Relaxed structures from a DFT study of Si on S's site in free-standing monolayer GaS

They can include metastable forms and reference structures, such as a clean host or a free molecule. Learned potentials proposed many of the starting structures, and made any amorphous part.

A slab (Ga72S71Si, charge -2), relaxed in HSE06:
144
Lattice="21.5908 0 0 -10.7954 18.6982 0 0 0 21" pbc="T T F"
S 3.57 2.079 7.939
S 7.189 2.075 7.873
S 10.796 2.075 7.857
S 14.403 2.075 7.874
S 18.022 2.079 7.94
S -1.785 5.168 7.94
S 1.786 5.168 7.94
S 5.383 5.185 7.882
S 8.991 5.192 7.858
S 12.6 5.192 7.858
S 16.208 5.185 7.882
S -3.592 8.304 7.874
S 0 8.296 7.899
S 3.592 8.304 7.874
S 7.193 8.307 7.859
S 10.795 8.31 7.851
S 14.398 8.307 7.858
S -5.395 11.428 7.857
S -1.798 11.423 7.869
S 1.798 11.423 7.87
S 5.395 11.428 7.858
S 8.997 11.432 7.859
S 12.594 11.432 7.858
S -3.6 14.546 7.869
S 0 14.543 7.866
S 3.601 14.546 7.87
S -7.199 14.552 7.874
S 7.199 14.552 7.875
S 10.795 14.561 7.883
S -9.012 17.684 7.941
S -5.41 17.667 7.899
S -1.803 17.66 7.869
S 1.803 17.66 7.869
S 5.41 17.666 7.898
S 9.012 17.684 7.939
S 0.001 2.078 8.058
Ga 7.187 0.002 8.946
Ga 10.796 0 8.928
Ga 14.405 0.002 8.946
Ga 8.989 3.11 8.925
Ga 12.602 3.11 8.925
Ga 7.18 6.223 8.929
Ga 10.796 6.229 8.917
Ga 14.411 6.223 8.928
Ga -5.388 9.346 8.925
Ga -1.796 9.339 8.947
Ga 1.796 9.339 8.947
Ga 5.389 9.346 8.925
Ga 8.993 9.351 8.917
Ga 12.598 9.351 8.917
Ga -7.195 12.475 8.925
Ga -3.598 12.466 8.928
Ga 0 12.463 8.932
Ga 3.598 12.466 8.929
Ga 7.195 12.475 8.926
Ga 10.795 12.486 8.929
Ga -5.405 15.59 8.947
Ga -1.801 15.583 8.932
Ga 1.802 15.583 8.932
Ga 5.405 15.59 8.947
Ga 3.578 0.012 9.011
Ga 18.013 0.012 9.009
Ga 5.372 3.102 8.964
Ga 16.22 3.102 8.964
Ga -3.573 6.217 8.964
Ga 0 6.21 9.01
Ga 3.573 6.217 8.965
Ga -8.997 15.612 8.965
Ga 8.997 15.613 8.965
Ga -0.001 0.003 9.185
Ga -1.797 3.116 9.185
Ga 1.799 3.116 9.183
Ga 7.197 0.001 11.408
Ga 10.796 -0.001 11.39
Ga 14.394 0.001 11.408
Ga 5.386 3.097 11.421
Ga 8.998 3.11 11.384
Ga 12.594 3.11 11.384
Ga 16.206 3.098 11.422
Ga -3.576 6.232 11.421
Ga 3.575 6.231 11.422
Ga 7.183 6.225 11.388
Ga 10.796 6.23 11.376
Ga 14.408 6.225 11.388
Ga -1.8 9.349 11.408
Ga 1.8 9.349 11.408
Ga -5.393 9.354 11.384
Ga 5.393 9.354 11.385
Ga 8.994 9.35 11.377
Ga 12.597 9.35 11.376
Ga -7.19 12.467 11.384
Ga -3.597 12.466 11.39
Ga 0 12.466 11.393
Ga 3.598 12.466 11.39
Ga 7.191 12.467 11.385
Ga 10.795 12.481 11.389
Ga -8.985 15.602 11.422
Ga -5.398 15.581 11.408
Ga -1.798 15.582 11.393
Ga 1.799 15.582 11.393
Ga 5.398 15.581 11.409
Ga 8.986 15.603 11.422
Ga 3.587 0.008 11.478
Ga 18.005 0.007 11.477
Ga 0 6.218 11.478
Ga 0 0.195 11.69
Ga -1.631 3.02 11.689
Ga 1.631 3.018 11.687
S 9.001 5.196 12.443
S 12.59 5.196 12.442
S 7.201 8.314 12.443
S 10.796 8.31 12.439
S 14.39 8.314 12.442
S 8.995 11.421 12.443
S 12.596 11.422 12.443
S 3.69 2.062 12.542
S 7.235 2.077 12.467
S 10.796 2.077 12.451
S 14.357 2.077 12.468
S 17.902 2.062 12.541
S 5.409 5.2 12.467
S 16.182 5.201 12.468
S -1.832 5.281 12.542
S 1.83 5.279 12.541
S -3.617 8.343 12.468
S 3.616 8.342 12.468
S 0 8.353 12.484
S -5.397 11.427 12.452
S -1.8 11.44 12.459
S 1.8 11.44 12.46
S 5.397 11.427 12.452
S -7.177 14.511 12.468
S -3.587 14.536 12.459
S 0 14.543 12.457
S 3.587 14.536 12.46
S 7.178 14.511 12.468
S 10.795 14.53 12.468
S -8.937 17.588 12.542
S -5.36 17.638 12.484
S 5.361 17.638 12.484
S 8.937 17.589 12.543
S -1.787 17.654 12.459
S 1.787 17.653 12.459
Si 0 2.079 13.149

A slab (Ga72S71Si, charge +2, net moment 2 μB), relaxed in HSE06:
144
Lattice="21.5908 0 0 -10.7954 18.6982 0 0 0 21" pbc="T T F"
S 3.676 2.05 8.148
S 1.815 5.272 8.145
S -8.933 17.607 8.149
S 8.937 17.607 8.146
S 17.921 2.048 8.159
S 7.23 2.072 8.194
S 10.798 2.074 8.205
S 14.367 2.072 8.194
S 5.41 5.199 8.219
S 9.004 5.194 8.2
S 12.591 5.194 8.201
S 16.185 5.199 8.216
S -1.81 5.27 8.159
S -3.607 8.337 8.193
S 0.002 8.314 8.232
S 3.612 8.337 8.197
S 7.203 8.314 8.2
S 10.798 8.309 8.201
S 14.392 8.314 8.201
S -5.393 11.427 8.205
S -1.796 11.429 8.21
S 1.8 11.43 8.209
S 5.398 11.427 8.205
S 8.997 11.42 8.2
S 12.598 11.42 8.2
S -7.176 14.518 8.194
S -3.592 14.541 8.209
S 0.002 14.542 8.211
S 3.596 14.541 8.21
S 7.181 14.518 8.197
S 10.798 14.53 8.219
S -5.392 17.656 8.232
S -1.794 17.655 8.209
S 1.799 17.655 8.21
S 5.396 17.656 8.232
S 0.006 2.075 9.026
Ga 2.122 3.302 9.216
Ga 19.481 3.296 9.219
Ga 10.796 18.327 9.216
Ga 7.225 0.001 9.282
Ga 10.797 -0.001 9.279
Ga 14.371 0.001 9.283
Ga 5.48 3.122 9.272
Ga 9.02 3.125 9.275
Ga 12.576 3.125 9.275
Ga 16.112 3.126 9.274
Ga 7.229 6.249 9.273
Ga 10.797 6.239 9.272
Ga 14.367 6.248 9.274
Ga 0.007 6.259 9.289
Ga 3.646 6.296 9.272
Ga 17.944 6.299 9.274
Ga 9.004 9.345 9.272
Ga 12.59 9.345 9.272
Ga -1.812 9.368 9.282
Ga 1.815 9.37 9.283
Ga 5.42 9.362 9.276
Ga 16.177 9.361 9.275
Ga 7.197 12.441 9.276
Ga 10.798 12.43 9.273
Ga 14.398 12.441 9.275
Ga -3.596 12.465 9.279
Ga 0.002 12.47 9.281
Ga 3.6 12.465 9.279
Ga 8.966 15.509 9.273
Ga 12.631 15.508 9.272
Ga -5.384 15.558 9.282
Ga -1.792 15.578 9.281
Ga 1.797 15.578 9.281
Ga 5.388 15.558 9.283
Ga -7.174 18.686 9.285
Ga 7.178 18.679 9.289
Si 0.004 2.076 11.257
Ga 7.22 0.002 11.743
Ga 10.797 -0.001 11.743
Ga 14.376 0.003 11.744
Ga 5.473 3.124 11.743
Ga 9.018 3.125 11.74
Ga 12.577 3.125 11.74
Ga 16.119 3.127 11.745
Ga 2.084 3.279 11.75
Ga 7.229 6.249 11.736
Ga 10.797 6.239 11.737
Ga 14.367 6.249 11.736
Ga 3.643 6.288 11.744
Ga 17.946 6.292 11.745
Ga 9.004 9.345 11.737
Ga 12.59 9.345 11.737
Ga -1.81 9.364 11.744
Ga 1.814 9.365 11.744
Ga 5.418 9.36 11.74
Ga 16.178 9.36 11.74
Ga 7.198 12.442 11.74
Ga 10.797 12.43 11.736
Ga 14.397 12.443 11.74
Ga -3.596 12.465 11.743
Ga 0.003 12.469 11.744
Ga 3.601 12.464 11.744
Ga 8.971 15.515 11.745
Ga 12.626 15.513 11.743
Ga -5.387 15.561 11.743
Ga -1.793 15.578 11.744
Ga 1.797 15.578 11.744
Ga 5.391 15.561 11.744
Ga 10.797 18.371 11.75
Ga 19.516 3.276 11.754
Ga 0.005 6.237 11.755
Ga -7.19 18.695 11.751
Ga 7.195 18.692 11.755
S 3.658 2.074 12.849
S 7.227 2.076 12.821
S 10.797 2.077 12.811
S 14.367 2.076 12.824
S 17.935 2.074 12.846
S -1.824 5.245 12.846
S 5.413 5.2 12.791
S 9.004 5.196 12.81
S 12.59 5.196 12.809
S 16.18 5.202 12.796
S -3.61 8.335 12.824
S 0.002 8.306 12.792
S 3.614 8.333 12.82
S 7.205 8.313 12.81
S 10.798 8.309 12.807
S 14.39 8.313 12.809
S -5.396 11.426 12.811
S -1.796 11.428 12.812
S 1.801 11.428 12.813
S 5.4 11.426 12.812
S 8.998 11.418 12.81
S 12.597 11.419 12.81
S -7.18 14.518 12.821
S -3.594 14.542 12.813
S 0.002 14.542 12.813
S 3.598 14.541 12.814
S 7.185 14.519 12.821
S 10.798 14.527 12.792
S -8.963 17.61 12.848
S -5.399 17.66 12.789
S -1.795 17.656 12.813
S 1.8 17.657 12.813
S 5.402 17.66 12.793
S 1.827 5.242 12.855
S 8.968 17.611 12.855

A slab (Ga72S71Si, charge +1, net moment 1 μB), relaxed in HSE06:
144
Lattice="21.5908 0 0 -10.7954 18.6982 0 0 0 21" pbc="T T F"
S 17.925 2.063 8.099
S -1.816 5.274 8.116
S -8.936 17.605 8.116
S 8.949 17.608 8.099
S 3.622 2.052 8.248
S 7.199 2.076 8.214
S 10.783 2.076 8.2
S 14.357 2.075 8.176
S 1.789 5.227 8.248
S 5.388 5.189 8.247
S 8.99 5.193 8.205
S 12.585 5.196 8.188
S 16.188 5.2 8.217
S -3.609 8.348 8.185
S 3.598 8.313 8.214
S 7.192 8.306 8.205
S 10.791 8.308 8.193
S 14.39 8.315 8.186
S -5.392 11.43 8.192
S -1.794 11.432 8.204
S 1.797 11.422 8.21
S 5.39 11.417 8.2
S 8.993 11.417 8.188
S 12.596 11.421 8.186
S -7.17 14.516 8.185
S -3.592 14.545 8.204
S 0 14.543 8.204
S 3.593 14.54 8.195
S 7.176 14.513 8.176
S 10.798 14.536 8.217
S -1.804 17.66 8.21
S 1.794 17.657 8.195
S 5.405 17.663 8.222
S 0 8.303 8.252
S -5.404 17.664 8.252
S -0.051 2.048 9.216
Ga 16.14 3.098 9.246
Ga 8.954 15.546 9.246
Ga 7.211 0.001 9.293
Ga 10.796 -0.001 9.27
Ga 14.379 0.004 9.261
Ga 18.014 0.012 9.25
Ga 5.449 3.119 9.314
Ga 9.004 3.121 9.277
Ga 12.576 3.124 9.261
Ga 1.993 3.229 9.311
Ga 19.377 3.356 9.322
Ga -0.052 6.237 9.317
Ga 7.212 6.242 9.284
Ga 10.794 6.236 9.264
Ga 14.372 6.245 9.258
Ga -3.617 6.295 9.256
Ga 3.626 6.276 9.314
Ga 8.999 9.346 9.264
Ga 12.59 9.347 9.257
Ga -1.814 9.369 9.28
Ga 1.807 9.361 9.293
Ga 5.406 9.354 9.277
Ga 16.177 9.363 9.262
Ga 7.194 12.446 9.261
Ga 10.795 12.44 9.258
Ga 14.397 12.445 9.262
Ga -3.597 12.466 9.27
Ga 0.002 12.471 9.275
Ga 3.598 12.467 9.27
Ga -8.952 15.535 9.255
Ga -5.388 15.559 9.28
Ga -1.794 15.581 9.275
Ga 1.799 15.582 9.267
Ga 5.393 15.567 9.261
Ga 10.796 18.22 9.322
Ga -7.219 18.651 9.317
Si -0.009 2.073 11.476
Ga 10.805 -0.001 11.733
Ga 14.388 0.009 11.72
Ga 18.03 0.022 11.731
Ga 9.02 3.122 11.74
Ga 12.588 3.124 11.723
Ga 16.164 3.104 11.721
Ga 7.224 6.249 11.746
Ga 10.801 6.238 11.727
Ga 14.375 6.245 11.717
Ga -3.617 6.293 11.731
Ga 12.592 9.348 11.721
Ga -1.815 9.37 11.742
Ga 5.415 9.367 11.74
Ga 9.004 9.351 11.727
Ga 16.177 9.364 11.724
Ga 10.797 12.443 11.717
Ga 14.399 12.444 11.724
Ga -3.597 12.467 11.733
Ga 0.003 12.474 11.737
Ga 3.603 12.474 11.733
Ga 7.2 12.456 11.723
Ga -8.954 15.536 11.731
Ga -5.388 15.558 11.741
Ga -1.79 15.581 11.737
Ga 1.804 15.585 11.729
Ga 5.402 15.572 11.72
Ga 8.97 15.563 11.721
Ga 7.221 0 11.752
Ga 5.473 3.123 11.779
Ga 19.548 3.311 11.77
Ga -0.028 6.235 11.788
Ga 3.642 6.295 11.779
Ga 1.812 9.37 11.752
Ga 10.842 18.39 11.77
Ga -7.209 18.672 11.788
Ga 2.048 3.26 11.889
S 7.244 2.073 12.836
S 10.807 2.077 12.801
S 14.374 2.08 12.797
S 5.421 5.207 12.822
S 9.01 5.198 12.807
S 12.594 5.197 12.794
S 16.186 5.199 12.756
S -3.621 8.35 12.81
S -0.002 8.328 12.799
S 7.207 8.321 12.807
S 10.798 8.312 12.793
S 14.388 8.314 12.792
S 3.618 8.353 12.836
S -5.397 11.427 12.798
S -1.796 11.439 12.806
S 1.803 11.442 12.809
S 5.403 11.437 12.801
S 8.999 11.425 12.794
S 12.595 11.42 12.791
S -7.174 14.504 12.81
S -3.587 14.54 12.806
S 0.009 14.548 12.802
S 7.189 14.524 12.797
S 10.796 14.535 12.755
S 3.604 14.551 12.796
S -5.384 17.649 12.799
S -1.784 17.655 12.809
S 1.809 17.66 12.796
S 5.417 17.67 12.752
S 3.692 2.059 12.896
S 17.935 2.077 12.859
S -1.851 5.293 12.901
S 1.83 5.284 12.896
S -8.937 17.565 12.901
S 8.967 17.61 12.859

A slab (Ga72S71Si, charge +1, net moment 1 μB), relaxed in HSE06:
144
Lattice="21.5908 0 0 -10.7954 18.6982 0 0 0 21" pbc="T T F"
S 0.06 2.231 7.885
S 1.854 5.35 7.862
S 3.69 2.026 8.019
S -1.826 5.308 8.017
S 7.238 2.065 8.127
S 5.428 5.204 8.093
S 9.013 5.195 8.133
S 16.171 5.194 8.119
S 7.216 8.335 8.137
S -3.625 8.361 8.099
S 0.002 8.391 8.059
S 3.635 8.381 8.09
S -1.81 11.47 8.142
S 1.814 11.478 8.138
S 17.954 2.027 8.199
S 10.81 2.071 8.157
S 14.393 2.067 8.168
S 12.591 5.192 8.151
S 10.799 8.324 8.162
S 14.381 8.328 8.153
S -5.422 11.467 8.175
S 5.427 11.478 8.171
S 9.01 11.456 8.205
S 12.582 11.454 8.206
S -3.618 14.566 8.191
S 0.005 14.567 8.174
S 3.628 14.573 8.203
S -5.414 17.66 8.214
S -1.794 17.659 8.173
S 1.819 17.664 8.191
S -7.243 14.595 8.259
S 7.249 14.606 8.284
S 10.792 14.584 8.303
S 5.44 17.67 8.263
S -9.066 17.729 8.371
S 9.082 17.74 8.404
Ga -1.782 3.197 8.882
Ga 1.953 3.291 8.909
Ga 0.061 6.29 9.036
Ga 5.429 3.116 9.147
Ga 3.615 6.282 9.098
Ga 17.952 6.289 9.146
Ga 7.209 0.009 9.234
Ga 10.8 0.003 9.239
Ga 9.012 3.121 9.209
Ga 12.591 3.119 9.227
Ga 16.154 3.144 9.226
Ga 7.214 6.246 9.183
Ga 10.795 6.238 9.216
Ga 14.378 6.246 9.206
Ga -5.414 9.376 9.211
Ga -1.807 9.38 9.167
Ga 1.816 9.387 9.159
Ga 5.422 9.381 9.202
Ga 9.002 9.355 9.235
Ga 12.588 9.357 9.24
Ga -3.606 12.484 9.238
Ga 0.002 12.484 9.218
Ga 3.611 12.484 9.24
Ga -1.8 15.589 9.247
Ga 3.613 0.042 9.272
Ga 14.395 0.009 9.272
Ga 0.03 0.341 9.261
Ga 7.214 12.482 9.278
Ga 10.795 12.465 9.305
Ga 14.38 12.483 9.274
Ga -5.401 15.592 9.289
Ga 1.805 15.589 9.257
Ga 5.403 15.588 9.317
Ga 9.03 15.611 9.405
Ga 12.574 15.606 9.384
Ga 7.211 18.684 9.372
Si 0.038 1.638 11.373
Ga 1.937 3.15 11.352
Ga 19.682 3.077 11.495
Ga 0.04 6.209 11.496
Ga 5.418 3.11 11.614
Ga 3.576 6.21 11.568
Ga 7.196 6.228 11.643
Ga 17.965 6.237 11.603
Ga -1.797 9.332 11.627
Ga 1.798 9.332 11.62
Ga 3.605 0.017 11.743
Ga 7.205 0.003 11.696
Ga 10.786 -0.002 11.701
Ga 14.368 -0.002 11.734
Ga 8.997 3.119 11.672
Ga 12.58 3.117 11.691
Ga 16.135 3.131 11.686
Ga 10.788 6.226 11.679
Ga 14.383 6.233 11.67
Ga 5.388 9.322 11.663
Ga 8.99 9.322 11.698
Ga 12.593 9.328 11.702
Ga 16.2 9.331 11.675
Ga 3.587 12.443 11.703
Ga 7.174 12.406 11.737
Ga 14.408 12.422 11.734
Ga -3.592 12.452 11.7
Ga -0.002 12.452 11.68
Ga -5.389 15.568 11.748
Ga -1.8 15.575 11.709
Ga 1.789 15.57 11.719
Ga 10.792 12.405 11.768
Ga 12.602 15.476 11.84
Ga 5.372 15.553 11.776
Ga 7.172 18.661 11.837
Ga 8.975 15.465 11.865
S -1.767 5.121 12.524
S 1.767 5.111 12.587
S 0 8.239 12.641
S 3.567 2.137 12.674
S 7.19 2.09 12.736
S 17.995 2.117 12.728
S 5.368 5.188 12.659
S 8.982 5.192 12.734
S 12.594 5.194 12.746
S 16.205 5.205 12.727
S -3.576 8.276 12.712
S 3.574 8.261 12.682
S 7.179 8.283 12.739
S 14.405 8.294 12.75
S -1.79 11.388 12.735
S 1.784 11.383 12.735
Ga 10.731 18.492 12.731
S 10.786 2.081 12.757
S 14.377 2.086 12.783
S 10.792 8.29 12.762
S -5.374 11.386 12.772
S 5.366 11.373 12.773
S 8.979 11.377 12.806
S 12.609 11.384 12.806
S -7.154 14.478 12.842
S -3.585 14.524 12.788
S -0.008 14.521 12.769
S 3.567 14.51 12.803
S 5.347 17.645 12.846
S -5.389 17.669 12.789
S -1.804 17.658 12.771
S 1.779 17.653 12.784
S 7.142 14.456 12.855
S 10.796 14.461 12.906
S -8.853 17.511 13.025
S 8.792 17.456 13.138

A slab (Ga72S71Si), relaxed in HSE06:
144
Lattice="21.5908 0 0 -10.7954 18.6982 0 0 0 21" pbc="T T F"
S 3.601 2.075 8.22
S 7.199 2.075 8.181
S 10.796 2.074 8.17
S 14.393 2.075 8.182
S 17.992 2.076 8.224
S -1.798 5.196 8.223
S 1.798 5.197 8.22
S 5.394 5.192 8.19
S 8.996 5.193 8.168
S 12.596 5.193 8.169
S 16.197 5.192 8.191
S -3.597 8.313 8.182
S 0 8.301 8.21
S 3.597 8.313 8.182
S 7.196 8.31 8.168
S 10.796 8.31 8.162
S 14.395 8.31 8.168
S -5.394 11.428 8.17
S -1.798 11.425 8.185
S 1.798 11.425 8.185
S 5.395 11.429 8.17
S 8.996 11.428 8.168
S 12.595 11.428 8.168
S -7.194 14.543 8.182
S -3.599 14.545 8.184
S 0 14.543 8.182
S 3.6 14.545 8.185
S 7.194 14.543 8.182
S 10.795 14.547 8.19
S -8.994 17.66 8.222
S -5.406 17.664 8.21
S -1.801 17.659 8.184
S 1.802 17.659 8.185
S 5.407 17.665 8.211
S 8.994 17.66 8.222
S 0 2.078 8.361
Ga 10.796 0.001 9.245
Ga 9.001 3.117 9.237
Ga 12.59 3.117 9.238
Ga 7.201 6.235 9.239
Ga 10.796 6.234 9.231
Ga 14.39 6.235 9.239
Ga 8.998 9.348 9.231
Ga 12.594 9.348 9.231
Ga -5.401 9.352 9.237
Ga 5.401 9.353 9.237
Ga -7.195 12.461 9.237
Ga -3.599 12.465 9.245
Ga 0 12.466 9.249
Ga 3.599 12.465 9.245
Ga 7.196 12.461 9.238
Ga 10.796 12.461 9.239
Ga -1.798 15.581 9.249
Ga 1.799 15.582 9.249
Ga 3.596 0.002 9.29
Ga 7.2 0.003 9.257
Ga 14.391 0.003 9.257
Ga 17.995 0.001 9.291
Ga 1.849 3.145 9.336
Ga 5.411 3.117 9.262
Ga 16.181 3.118 9.263
Ga 19.746 3.143 9.342
Ga -3.606 6.243 9.263
Ga 0.001 6.23 9.29
Ga 3.606 6.243 9.262
Ga -1.803 9.351 9.257
Ga 1.804 9.351 9.257
Ga -8.991 15.57 9.262
Ga -5.398 15.578 9.257
Ga 5.399 15.578 9.257
Ga 8.991 15.57 9.263
Ga 10.796 18.644 9.34
Ga 7.209 0.001 11.718
Ga 10.795 0 11.707
Ga 14.382 0.001 11.719
Ga 5.454 3.121 11.721
Ga 9.013 3.119 11.698
Ga 12.578 3.119 11.699
Ga 16.136 3.122 11.723
Ga 7.21 6.24 11.7
Ga 10.795 6.237 11.692
Ga 14.381 6.24 11.7
Ga 3.631 6.279 11.722
Ga 17.959 6.28 11.723
Ga 9 9.347 11.692
Ga 12.591 9.347 11.692
Ga -1.806 9.359 11.718
Ga 1.807 9.359 11.718
Ga 5.409 9.362 11.698
Ga 16.182 9.363 11.699
Ga 7.191 12.449 11.699
Ga 14.4 12.45 11.698
Ga -3.599 12.465 11.707
Ga 0 12.469 11.71
Ga 3.599 12.465 11.708
Ga 10.796 12.451 11.7
Ga 8.972 15.53 11.722
Ga 12.619 15.53 11.722
Ga -5.393 15.571 11.718
Ga -1.796 15.58 11.71
Ga 1.796 15.58 11.71
Ga 5.393 15.571 11.719
Ga 1.954 3.206 11.832
Ga 19.637 3.206 11.838
Ga 0 6.238 11.754
Ga 10.795 18.519 11.836
Ga -7.192 18.696 11.753
Ga 7.192 18.695 11.754
Si 0.001 2.078 12.427
S 3.709 2.076 12.836
S 7.242 2.078 12.787
S 10.795 2.078 12.773
S 14.348 2.078 12.788
S 17.881 2.076 12.838
S 5.421 5.207 12.778
S 9.005 5.197 12.763
S 12.586 5.198 12.764
S 16.17 5.208 12.779
S -1.853 5.292 12.837
S 1.854 5.29 12.836
S -3.621 8.35 12.787
S 0 8.332 12.787
S 3.621 8.349 12.787
S 7.205 8.316 12.763
S 10.795 8.31 12.76
S 14.386 8.316 12.764
S -5.398 11.427 12.773
S -1.799 11.436 12.778
S 1.799 11.436 12.778
S 5.398 11.427 12.773
S 8.995 11.417 12.764
S 12.596 11.417 12.764
S -7.174 14.504 12.787
S -3.591 14.539 12.778
S 0 14.543 12.778
S 3.591 14.539 12.778
S 7.175 14.504 12.787
S 10.796 14.516 12.778
S -8.939 17.564 12.836
S -5.379 17.649 12.787
S 5.379 17.649 12.788
S 8.94 17.564 12.837
S -1.792 17.655 12.778
S 1.791 17.655 12.778

A slab (Ga72S71Si), relaxed in HSE06:
144
Lattice="21.5908 0 0 -10.7954 18.6982 0 0 0 21" pbc="T T F"
S 3.639 2.057 8.117
S 17.958 2.057 8.113
S -1.799 5.235 8.113
S 1.805 5.234 8.115
S 8.998 5.192 8.149
S 12.596 5.193 8.147
S 7.199 8.31 8.15
S 10.797 8.309 8.148
S 14.396 8.31 8.147
S 8.998 11.425 8.15
S 12.597 11.426 8.149
S -8.958 17.635 8.117
S 8.964 17.635 8.114
S 7.218 2.071 8.155
S 10.797 2.072 8.153
S 14.376 2.071 8.15
S 5.392 5.188 8.198
S 16.203 5.189 8.193
S -3.602 8.329 8.15
S 0.003 8.291 8.213
S 3.607 8.329 8.153
S -5.392 11.429 8.153
S -1.794 11.427 8.161
S 1.799 11.426 8.161
S 5.397 11.428 8.153
S -7.18 14.528 8.155
S -3.595 14.545 8.163
S 0.002 14.542 8.162
S 3.598 14.544 8.161
S 7.185 14.527 8.153
S 10.798 14.551 8.198
S -5.412 17.668 8.217
S -1.799 17.655 8.163
S 1.802 17.655 8.161
S 5.416 17.667 8.212
Ga 7.21 0.003 9.241
Ga 14.385 0.003 9.237
Ga 5.426 3.088 9.236
Ga 9.008 3.118 9.222
Ga 12.587 3.118 9.22
Ga 16.169 3.088 9.231
Ga 7.209 6.237 9.224
Ga 10.797 6.233 9.214
Ga 14.387 6.237 9.221
Ga -3.586 6.268 9.231
Ga 3.591 6.268 9.234
Ga 8.999 9.347 9.215
Ga 12.596 9.348 9.214
Ga -5.403 9.355 9.22
Ga -1.806 9.355 9.237
Ga 1.81 9.356 9.238
Ga 5.408 9.355 9.222
Ga -7.193 12.454 9.223
Ga -3.595 12.466 9.226
Ga 0.002 12.466 9.229
Ga 3.599 12.465 9.226
Ga 7.197 12.454 9.222
Ga 10.798 12.453 9.224
Ga -8.957 15.571 9.235
Ga -5.394 15.57 9.241
Ga -1.796 15.58 9.231
Ga 1.8 15.58 9.229
Ga 5.398 15.569 9.238
Ga 8.962 15.571 9.234
Ga 0.002 18.695 9.226
Ga 3.569 0.017 9.267
Ga 18.025 0.016 9.264
Ga 0.003 6.197 9.264
S 0.003 2.076 9.36
Ga 2.157 3.32 9.377
Ga 19.44 3.32 9.375
Ga 10.798 18.287 9.377
Si 0.002 2.077 11.649
Ga 7.216 0.004 11.699
Ga 14.38 0.004 11.695
Ga 18.022 0.015 11.747
Ga 5.436 3.094 11.708
Ga 9.014 3.119 11.683
Ga 12.582 3.119 11.68
Ga 16.16 3.093 11.704
Ga 0.002 6.2 11.748
Ga 7.213 6.24 11.682
Ga 10.798 6.234 11.677
Ga 14.383 6.239 11.678
Ga -3.595 6.274 11.704
Ga 3.599 6.274 11.706
Ga 9.001 9.347 11.678
Ga 12.595 9.347 11.677
Ga -5.406 9.359 11.681
Ga -1.81 9.359 11.695
Ga 1.814 9.36 11.697
Ga 5.411 9.359 11.683
Ga 7.195 12.45 11.683
Ga 10.798 12.448 11.682
Ga 14.401 12.45 11.683
Ga -3.595 12.465 11.689
Ga 0.002 12.468 11.69
Ga 3.599 12.465 11.689
Ga -8.957 15.561 11.708
Ga -5.392 15.564 11.7
Ga -1.794 15.579 11.692
Ga 1.799 15.579 11.69
Ga 5.396 15.564 11.696
Ga 8.961 15.561 11.706
Ga 0.002 18.695 11.689
Ga 3.572 0.015 11.751
Ga 2.047 3.257 11.825
Ga 19.548 3.257 11.823
Ga 10.797 18.414 11.825
S 5.41 5.199 12.729
S 9.006 5.196 12.749
S 12.591 5.196 12.747
S 16.186 5.198 12.726
S 0.002 8.321 12.739
S 7.206 8.314 12.749
S 10.798 8.309 12.743
S 14.39 8.313 12.747
S 8.998 11.418 12.75
S 12.598 11.417 12.749
S 10.797 14.531 12.729
S -5.386 17.653 12.743
S 5.39 17.653 12.739
S 7.245 2.077 12.772
S 10.799 2.076 12.752
S 14.351 2.076 12.768
S -3.619 8.348 12.768
S 3.623 8.349 12.77
S -5.395 11.425 12.753
S -1.796 11.434 12.759
S 1.8 11.435 12.76
S 5.399 11.426 12.753
S -7.172 14.502 12.772
S -3.587 14.538 12.762
S 0.003 14.542 12.758
S 3.592 14.539 12.76
S 7.176 14.503 12.77
S -1.789 17.653 12.762
S 1.795 17.653 12.759
S 3.717 2.062 12.887
S 17.878 2.061 12.883
S -1.842 5.302 12.883
S 1.846 5.302 12.885
S -8.923 17.565 12.887
S 8.926 17.566 12.885
